[r2SCAN] In₂Pt₃ (Pnma, #62): enthalpy of formation = -0.55 eV per atom
[r2SCAN+rVV10] As₁₈CsSc₂₁Te₆ (P3̄1m, #162): average volume per atom = 24.3 Å³ per atom
[PBEsol] Ba9Pd6O2 (R-3), (10-11) surface: surface energy = 0.47 J m⁻²
[r2SCAN] Ca₄SiTe₂ (110) (Cc, #9) (remark: may be polar): surface energy = 0.62 J m⁻²
[r2SCAN] Hf₂Rh₇Sb₇Ta₄ (P1, #1): average volume per atom = 20.6 Å³ per atom
[r2SCAN] AlMgPd₂ (111) (Fm3̄m, #225): surface energy = 1.47 J m⁻²
[HSE06] LaYI2Cl4 (Amm2): enthalpy of formation = -2.21 eV per atom
[r2SCAN+rVV10] AlLi₂S₈TlZn₄ (P4̄2m, #111): average volume per atom = 20.2 Å³ per atom
[r2SCAN+rVV10] Ag₂BePbS₄ (211) (I4̄, #82) (remark: may be polar): surface energy = 0.59 J m⁻²
[r2SCAN] CuHg₂ (Immm, #71): total magnetic moment per atom = 0.00 Bohr magnetons per atom
[HSE06] PbICl (Pnma): calculated Eg = 3.54 eV
[r2SCAN+rVV10] As₂Cd₂Sr (P6₃/mmc, #194): B0 = 54 GPa